DFT results

DFT (r2SCAN) gives MgLi₂SiS₄ [Ama2] (remark: doubtful: it includes the strain energy of another functional's geometry) an E_form of -1.1 eV per atom.
PET-OMat-S (machine-learned potential) gives Y₂Au₄In₃ [P3̄m1] an E_form of -0.6 eV per atom.
PET-OMat-S (machine-learned potential) predicts that CaNiSi₂ [P6₃/mmc] has an E_form of -0.6 eV per atom.
DFT-PBEsol predicts that Co₃Ni₂Cu [C2/m] has an E_form of 0.0 eV per atom.